Computed values

## protolytic cleavage of a ligand from RuCl4 by HN(CH3)2 yielding Ru(N(CH3)2)Cl3 and HCl in the gas phase
PW6B95-D3(BJ)//ωB97X-D3(BJ) results
remark: the same calculation in ωB97M-V missed its lab check on transition metals' reaction enthalpies; a ground state's spin is unsure
reaction enthalpy at 298 K: -37.4 kJ/mol